DFT results

- HCOOH* dissociation to CHOH* + O* on CO/Ru(0001) with 5.9 CO species/nm², supercell area of 1.02 nm²: RPBE//rev-vdW-DF2 (remark: not checked against measurements; an adsorbed state may be short-lived) reaction energy (each species adsorbed separately) -0.26 eV
- the reaction CH2C(O)CHCHCHC* + O* → CH2C(O)CCHCHC* + OH* on Rh(211): optB88-vdW//rev-vdW-DF2 (remark: not checked against measurements) reaction energy (each species adsorbed separately) -0.34 eV
- decomposition of surface-bound BHOC(CH3)(CHC(CH3)(O)) to adsorbed acetylacetonate and adsorbed BH on molybdenum (111), acac: acetylacetonate: optB88-vdW//rev-vdW-DF2 (remark: not checked against measurements) reaction energy (each species adsorbed separately) -0.26 eV
- OH-terminated amorphous HfO2 (6.7 OH nm⁻²), reaction O-H* + InMe3 → O-InMe2* + CH4 (InMe3 = trimethylindium), surface cell area 1.19 nm²: HSE06-D3(BJ)//r2SCAN+rVV10 (remark: not checked against measurements; one patch of a glass that a learned potential made) reaction energy (from the separated reactants to the adsorbed products) -2.04 eV, reaction energy (from the separated reactants to the separated products) -1.91 eV, desorption energy of the gaseous product 0.13 eV
- Si(100)-(2×1), with one H on each dimer atom, etch step (*Ge)2(*SiH)SiH + H(g) → (*Ge)(*SiH)SiH2 + *Ge• (H• breaking the Si-Ge back bond, from the Si side; Ge in place of two of the site's Si neighbours), 1.18 nm² cell: RPBE//r2SCAN+rVV10 (remark: not checked against measurements) reaction energy (from the separated reactants to the product) -1.08 eV
- amorphous WO3 slab with a surface OH density of 4.1 per nm², modeling the native oxide on tungsten, reaction Hacac → acac* + H* (by O-H scission; Hacac = acetylacetone (enol)), surface cell area 1.46 nm²: HSE06-D3(BJ)//r2SCAN+rVV10 (remark: not checked against measurements; one patch of a glass that a learned potential made) reaction energy (from the separated reactants to the adsorbed products) -1.17 eV
- a-Al2O3, reaction Al-O + HBr → Al-Br + H-O of one molecule with one Al-O bond, one scissile bond of 1.72 Å chosen for a low-energy product, 4 O around the attacked Al, 3 Al around the leaving O at 127° and 148° to the scissile bond: r2SCAN on r2SCAN+rVV10 geometries (remark: the same calculation in r2SCAN+rVV10 missed its lab check on reaction energies; a learned potential made the glass; other bonds change too; the search is unsure in glasses with a metal; the molecule falls apart with no barrier; the attacked bond doesn't fully break) reaction energy (from the free gas and the empty glass, negative if favourable) 0.12 eV
- amorphous Si3N4 surface with 4.3 NH2 nm⁻² and 4.3 NH nm⁻², reaction C6H4N3* + H2O → benzotriazole + OH* at a full inhibitor layer of benzotriazole (bound by benzotriazole + NH2* → C6H4N3* + NH3; 3.4 per nm²), surface cell area 1.16 nm²: r2SCAN+rVV10 (remark: this method missed its lab check on layers' densities and losses; its edge-sharing tetrahedra may be unusually reactive; one patch of a glass that a learned potential made; the slab has a lower form) reaction energy (from the separated reactants to the adsorbed products) -0.77 eV, reaction energy (from the separated reactants to the separated products) -0.33 eV, desorption energy of the gaseous product 0.44 eV
- reaction AlH2(Cp)* → AlH(Cp)* + H* on Al-terminated RuAl(100): optB88-vdW//rev-vdW-DF2 (remark: this method puts whole depositions too far uphill) reaction energy (each species adsorbed separately) 0.75 eV
- the reaction cyclo[C(CF3)CHC(CF3)OSiHO]* → SiHOC(CF3)(CHC(CF3)(O))* on Ir(211): r2SCAN+rVV10//rev-vdW-DF2 (remark: not checked against measurements) reaction energy (each species adsorbed separately) 0.40 eV
- methylated amorphous SiO2 (a model of SiOCH), with 2.8 Si-CH3 and 1.4 OH per nm², reaction EtSH → SEt* + H* (by S-H scission, opening one of the surface's Si-O bonds; EtSH = ethanethiol), 1.45 nm² cell: r2SCAN+rVV10 (remark: not checked against measurements; one patch of a glass that a learned potential made; the slab may have a lower form) reaction energy (from the separated reactants to the adsorbed products) -0.34 eV
- otherwise clean Si(001)-2×1 with one P atom in the nearest like top site not bonded to the site, reaction SiH2* → SiH* + H* (decomposition of an adsorbed fragment; the group's H moves to a surface Si atom that is bonded to its site) bridging neighbouring atoms of two dimers in one row (Si and Si), 2.36 nm² supercell: RPBE//r2SCAN+rVV10 (remark: not checked against measurements) reaction energy (to the product, at the best site found) -0.42 eV